DFT results

Compound & Symmetry & Case & Method & Remark & Hole eff. mass (directional harmonic avg.) [m_0] \\
\hline
LiNbO3-type MgTiO3 & R3c & - & HSE06 & - & 1.899 \\
ZnCd5SeSTe4 & P3m1 & SL with (m, n) = (1, 1) & PBEsol & doubtful: the gap is so narrow that the bands may be inverted & 0.156 \\
RbBrF & I4/mmm & - & r²SCAN & - & 2.160 \\
YAgTe2 & P-3m1 & - & TASK & - & 0.289 \\
CaPbTl$_{2}$Se$_{2}$Br$_{2}$ & R3m & (1,1) superlattice & LDA & - & 0.360 \\
ZrGeO4 & Cmmm & - & mBJ & - & 2.049 \\
Pt$_{2}$Ge$_{2}$TeSe & P2$_{1}$ & (4,4) superlattice & PBEsol & doubtful & 0.239 \\
CuAgP$_{2}$N$_{4}$ & P222$_{1}$ & (2,2) superlattice & r²SCAN & doubtful & 3.454 \\
NaLiTa2O6 & R3 & 1 + 1 superlattice & HSE06 & - & 2.435 \\
Li2Nb2FeRuPb2 & P-4m2 & 1 + 1 superlattice & PBEsol & - & 0.992 \\
Y$_{2}$TaNbO$_{8}$ & I$\bar{4}$ & (1,1) superlattice & r²SCAN & doubtful & 2.095 \\
UAs$_{2}$O$_{6}$ & C2/m & - & r2SCAN+D3(BJ) & - & 1.323 \\